Computed values

HSE06-D3(BJ)//r2SCAN+rVV10 run on amorphous Al2O3 with 7.2 F per nm², reaction Al* + F* + Hhfac(g) → Al(hfac)* + HF(g) at a top Al atom (originally bonded to 2 O and 2 F), 1.11 nm² cell (remark: not checked against measurements; one patch of a glass that a learned potential made; the surface is metastable, as it has a lower form) finished: ΔE of ligand uptake = -0.55 eV
RPBE//r2SCAN+rVV10 run on fluorinated monoclinic HfO2(-111), with 18.3 F per nm², reaction Hf* + F* + Al(CH3)3(g) → Hf(CH3)* + AlF(CH3)2(g) at a top Hf atom (originally bonded to already come out onto the surface, 6.3 Å from its site, and has 6 F), in a rebuilt form of the surface, 1.31 nm² cell (remark: not checked against measurements; the surface has many rebuilt forms, and lower ones may exist; the surface is metastable, as it has a lower form) finished: ΔE of ligand uptake = 0.26 eV